Simulation summary

- the reaction HfCpCl2* → HfCl2* + (Cp)* on Si-terminated HfSi(210) (axes b < c < a): harmonic transition-state theory on rev-vdW-DF2 (remark: this method missed its lab check on barriers; DFT didn't follow the whole path) lg(k_fwd/s⁻¹) at 200 °C -1.4, lg(k_fwd/s⁻¹) at 300 °C 1.1, lg(k_fwd/s⁻¹) at 400 °C 3.0, log10 of the reverse reaction rate per site in s⁻¹ at unit coverages and 300 °C 8.2
- amorphous InGaZnO_x (In/Ga/Zn molar ratio 2/1/2), Zn atom (bonded to 4 O; 3.26 Å from the defect) at interstitial H (charge -1; as H on metal; nearest metals In at 1.8 Å, In at 2.0 Å, Zn at 2.4 Å, Zn at 2.7 Å and In at 3.2 Å): LAK on r²SCAN geometries (remark: such values missed their lab check; a learned potential made the glass; usually not the lowest form at this charge) zinc-67 quadrupolar coupling C_Q -10.1 MHz
- RhCl(PF3)2·(CH3)3CNH2 adduct preceding gas-phase protolysis to Rh((CH3)3CNH)(PF3)2 and HCl, multiplicity = 1: r²SCAN-D4//ωB97X-D3(BJ) (remark: not checked against measurements) enthalpy at 298 K with respect to the infinitely separated reactants -166.6 kJ/mol
- In2O3 (amorphous), O atom (bonded to 4 In; 2.70 Å from the defect) at interstitial H (charge +1; as a hydroxyl; nearest metals In at 2.6 Å, In at 2.6 Å, In at 2.6 Å, In at 2.7 Å and In at 2.8 Å): r2SCAN meta-GGA (remark: not checked against measurements; a learned potential made the glass; without the cell's charged background, about 0.2 eV higher per unit of positive charge; with the core hole its sign may differ) initial-state O 1s core-level binding energy shift relative to the O average in the defect-free film 0.61 eV, initial-state O 1s core-level binding energy shift relative to the same atom in the defect-free structure 0.32 eV
- amorphous SiC:H with a hydrogen content of 42 at.% (simulation cell Si40C44H60), reaction Si-C + CH3OH → Si-OCH3 + H-C of one molecule with one Si-C bond, at one 1.88 Å bond picked for a low transition state, with the attacked Si bonded to 4 C, and the leaving C to 4 Si at angles of 85°, 119° and 137° to the bond, at the transition state: r²SCAN+rVV10 (remark: the glass is a bond-switching model; other bonds change too; the attacked bond doesn't fully break) wavenumber of the imaginary mode with the remaining glass immobilised 802 cm^-1, interatomic distance from the attacked Si center to the leaving-group C 2.00 Å, distance between the attacked Si and the O of the molecule 2.32 Å, r(O_mol···H_transferred) 1.39 Å, distance between the leaving C and the transferred H 1.30 Å
- third transition state in the aqueous cleavage of the Si-Ge bond of Si(OH)2-Ge on an edge of a ten-atom cage cut from silicon and capped with H, as on a (100) face, with Si elsewhere (a cluster model of SiGe) by water, 3 further explicit waters, in pure water, associative path; at this point: 2 H transfers: ωB97M-V/SMD//B3LYP-D4 q_IAO(central Si) 1.59 e, IAO charge on the leaving Ge -0.40 e
- clean Al(111), ordered monolayer of the alcohol C4H10O (R-OH → RO* + ½ H2, R = butyl), 4.15 molecules per square nanometre, with 2 in the computational cell: rev-vdW-DF2 (remark: this kind of calculation missed its lab check; such changes were mostly too negative; a thicker slab binds a little more weakly) work function shift ΔΦ on coating -1.82 eV
- bare (0001) surface of α-Al2O3, surface Al atom (bonded to 3 O, and to O of the adsorbate; 0.3 Å above the adsorbate-free surface's top heavy atom) beside intact adsorbed WOCl4, θ = 0.73 nm⁻²: HSE06 ΔSCF on r²SCAN+rVV10 geometries (remark: its lab check passed, but had no case like this; partly dissociated, with a bond stretched by over 18%; its calibration, in a metal, may not carry over; at best metastable, as a reacted form is lower; a bond of the surface opens) Al 2p3/2 binding energy (referenced to the vacuum level of the adsorbate-free surface, calibrated to one measured line) 78.74 eV
- interstitial H near the interface of Si3N4 on the polar faces of GaN, 3.7 Å into the GaN from interface 1, the Ga face, (0001), of GaN against Si3N4, bonded to 1 N at charge +1, bonded to 2 Ga at charge -1: HISS (remark: one site in one model; shallow levels aren't counted; its depth differs with its charge) lowest-energy charge state with the Fermi level at the GaN valence band edge 1 e, stable charge state for the Fermi level at the GaN conduction band minimum -1 e
- tetragonal O4SiZr (I41/amd), Zr vacancy defect, total magnetization (μB): 1 for q = +1, 0 for q = 0: HISS (remark: such values missed their lab check) vertical PL energy, conduction band electron captured by the defect at q = +1 3.98 eV, vertical electron photoionization energy of the defect in charge state 0 7.29 eV, vertical emission energy for recombination of a valence band hole with the defect in charge state 0 0.12 eV, Franck-Condon photoionization energy for hole release from charge +1 3.43 eV
- OH-terminated amorphous Ta2O5 (4.7 OH/nm²), reaction O-H* + O-HfCl3* → (O)2HfCl2* + HCl (later ligand exchange; following O-H* + HfCl4 → O-HfCl3* + HCl; the grafted Hf is bonded to two O and one OH of the surface), surface supercell of 1.27 nm²: rev-vdW-DF2//r²SCAN+rVV10 (remark: not checked against measurements; may be largely strain; one patch of a glass that a learned potential made) ΔE_rxn (separated products) 0.96 eV, reaction energy to the adsorbed products, before desorption 0.73 eV, product desorption energy 0.23 eV
- HfO2/Ge(001), O atom (bonded to 3 Hf at 2.06 to 2.26 Å; 4.0 Å from the defect's centre; 3.0 Å into the amorphous HfO2 from the interface) at a Ge dangling bond (backed by three Ge) with added Cl (charge 0; 0.2 Å into the amorphous HfO2 from the interface) in a stack: PBEsol ΔSCF on HSE06 geometries (remark: atoms' shifts narrowly missed their lab check; one small model of the interface; includes a wider rearrangement of the stack) O 1s binding energy shift relative to the average inside the defect-free amorphous HfO2 -0.38 eV, initial-state part of ΔEB(O 1s) w.r.t. the mean EB of interior sites in amorphous HfO2 with the defect absent -0.12 eV, total minus initial-state O 1s BE shift, both measured from the mean line inside the amorphous HfO2 with the defect absent -0.26 eV
- Nb on Hf's site near the interface of amorphous HfO2 on amorphous SiO2, 0.2 Å into the amorphous HfO2 from interface 2, at a site bonded to 7 O: HSE06 hybrid DFT (remark: one site in one model) net spin polarization N↑ − N↓ in charge state 0 1 μ_B, minimum bond length at the Nb atom (Nb–O bond), charge state 0 1.996 Å, IAO charge of the Nb atom, charge state 0 1.66 e, largest atomic Hirshfeld spin population, on Nb, charge state 0 0.80 μ_B
- SiH3* → SiH2* + H* elementary reaction on Si-terminated IrSi ((011) facet, axes b < a < c) with an Si precoverage of 15.3 per nm², A = 1.57 nm²: rev-vdW-DF2 (remark: not checked against measurements; the surface itself rearranges; the layer is metastable) ΔrE for separately adsorbed species -0.65 eV
- clean θ-TaN(0001) (Ta-terminated), ordered monolayer of the thiol C18H38S (R-SH → RS* + ½ H2, R = octadecyl), 3.84 molecules per square nanometre, with 2 in the computational cell: rev-vdW-DF2 (remark: this kind of calculation missed its lab check) d_SAM (top uncoated-surface atom to top adsorbate atom, excl. H) 17.3 Å
- Si0.5Ge0.5(100)-(2×1):H (one H per dimer atom), etch step (*Ge)(*Si)(*SiH)GeF + HF(g) → (*Ge)(*SiH)GeF2 + *SiH (HF breaking the Ge-Si back bond), initial Ge coordination: F 1.77, Si 2.40, Si 2.46, Ge 2.44 Å, 2.40 Å bond broken, cell area 1.22 nm²: transition-state theory on rev-vdW-DF2//r²SCAN+rVV10 (remark: r2SCAN+rVV10 missed its lab check on barriers; one random arrangement of the alloy) log10(r/s⁻¹) for barrier crossing per vacant site from the gas at 1 Torr and 25 °C -16.6, log10(r/s⁻¹) for barrier crossing per vacant site from the gas at 1 Torr and 250 °C -8.3, log10(r/s⁻¹) for barrier crossing per vacant site from the gas at 1 Torr and 600 °C -3.7, base-10 logarithm of the first-order rate constant in s⁻¹ for reaction of the adsorbed reactant at 25 °C -15.1, base-10 logarithm of the first-order rate constant in s⁻¹ for reaction of the adsorbed reactant at 250 °C -3.3, base-10 logarithm of the first-order rate constant in s⁻¹ for reaction of the adsorbed reactant at 600 °C 3.0